Compound  Theory  Work of separation [J/m²]  Shortest distance across [Å]  Contact potential [eV]
Pnma ZrPtGe(100) on I41/amd YSi2(001)  r²SCAN+rVV10  4.05  2.30  -0.819